First-principles data

* cadmium oxide (P6<sub>3</sub>mc): DFT-HSE06 computed minimum direct band gap 1.023 eV [observed: CdO (Fm-3m): smallest direct gap = 2.3 eV (approximate)]